Computed values

## ordered Cd0.8Zn0.2Te(11-20) (space group R3m), 9.1 Å film
HSE06 results
EA: 3.57 eV

## Ti3Nb3Bi2(10-10) (space group R32), 10.8 Å film
r²SCAN results
electron work function: 3.67 eV